crystal, case, method, remark, result
amorphous TiO₂ with 4.1×10¹⁴ OH/cm², "reaction [C5H13O2Si]* + Ru(tmm)(CO)3 → [C5H13O2Si]Ru(tmm)(CO)2* + CO (Ru(tmm)(CO)3 = tricarbonyl(trimethylenemethane)ruthenium) at a full inhibitor layer of trimethoxy(propyl)silane (bound by Si(nPr)(OMe)3 + H* → SiC5H13O2* + CH4O; 2.0 per nm²), 1.46 nm² surface unit cell", HSE06-D3(BJ)//r²SCAN+rVV10, not checked against measurements; one patch of a glass that a learned potential made, "reaction energy with the products still adsorbed, referenced to the separated reactants 0.71 eV; overall reaction energy, separated reactants to separated products 0.92 eV"
hydrogen-free a-SiOC containing 9 at.% carbon (Si₄₂C₁₀O₆₄ cell), "reaction Si-O + H2 → Si-H + H-O of one molecule with one Si-O bond, local geometry of one 1.68 Å bond selected for low product-state energy: target Si linked to 3 O and 1 C, outgoing O to 2 Si with a bridging angle of 125°", r²SCAN+rVV10, this method missed its lab check on reaction energies; the glass is a bond-switching model, energy of the product minus that of the free molecule plus the empty glass -0.44 eV
clean Si(001)-2×1 with a single Sn atom immediately beneath the site, "reaction AsH3(g) → AsH2* + H* (dissociative adsorption) at the two atoms of one dimer (bare Si and bare Si), surface cell area 2.36 nm²", rev-vdW-DF2//r²SCAN+rVV10, not checked against measurements, reaction energy relative to the separated reactants -2.23 eV
reaction Ni(acac)2* + H* → Ni(acac)* + Hacac* on Ni/Si-terminated NiSi(111), "Hacac: acetylacetone (enol), acac: acetylacetonate", optB88-vdW//rev-vdW-DF2, "this method puts whole depositions too far uphill; an adsorbed state has a lower form, perhaps behind a barrier", ΔE_rxn (species adsorbed separately) -1.23 eV
Mo(NH₂)(CO)₃* → Mo(NH₂)(CO)₂* + CO* on the Mo/N-terminated β-Mo₂N(001) surface, -, optB88-vdW//rev-vdW-DF2, this method puts whole depositions too far uphill; the surface itself rearranges, ΔE_rxn (species adsorbed separately) -0.65 eV
amorphous SiO₂ with 4.1×10¹⁴ OH/cm², "reaction [C4H7O2]* + Ru(EtCp)2 → EtCp* + [C4H7O2]Ru(EtCp) (Ru(EtCp)2 = bis(ethylcyclopentadienyl)ruthenium) at a full inhibitor layer of butanoic acid (bound by nPrCOOH + OH* → C4H7O2* + H2O; 3.4 per nm²), 1.45 nm² surface unit cell", optB88-vdW//r²SCAN+rVV10, not checked against measurements; one patch of a glass that a learned potential made; the separated products may be too high; the slab has a lower form, "overall reaction energy, separated reactants to separated products 3.00 eV"
elementary step acac* + H₂O* -> Hacac* + OH* on the Mo(111) surface, "Hacac: acetylacetone (enol), acac: acetylacetonate", r²SCAN+rVV10//rev-vdW-DF2, not checked against measurements, ΔE_rxn (species adsorbed separately) -0.03 eV
SiClCH₃(ads) → CH₃(ads) + SiCl(ads) on CoSi₂(111) with Si termination, -, optB88-vdW//rev-vdW-DF2, not checked against measurements, ΔE_rxn (species adsorbed separately) 0.28 eV
SiCl₃CH₃* → CH₃* + SiCl₃* on the Si-terminated HfSi(210) surface (b < c < a), -, optB88-vdW//rev-vdW-DF2, not checked against measurements, ΔE_rxn (species adsorbed separately) -0.59 eV
cyclo[C(O)CH₂CHCHCHCH₂CH₂CH]_ads → cyclo[C(O)CH₂CHCHCHCHCH₂CH]_ads + H_ads at the copper (111) surface, -, r²SCAN+rVV10//rev-vdW-DF2, not checked against measurements, ΔE_rxn (species adsorbed separately) 0.14 eV
amorphous Si₃N₄ with 4.3×10¹⁴ cm⁻² NH₂ and 4.3×10¹⁴ cm⁻² NH, "reaction [C2H3O2]* + WF6 → F* + [C2H3O2]WF5 at a full inhibitor layer of acetic acid (bound by AcOH + NH2* → C2H3O2* + NH3; 4.3 per nm²), 1.16 nm² surface unit cell", r²SCAN+rVV10, not checked against measurements; its edge-sharing tetrahedra may be unusually reactive; one patch of a glass that a learned potential made; the by-product is still bonded; the slab has a lower form, "E_rxn (isolated reactants to intermediate, byproduct retained) 0.83 eV"
the reaction CH3OH* → CH3* + OH* on Rh(111) precovered with 6.0 Cl per nm², 1.01 nm² cell, r²SCAN+rVV10//rev-vdW-DF2, not checked against measurements; the slab's lower magnetic state isn't used, ΔE_rxn (species adsorbed separately) 0.29 eV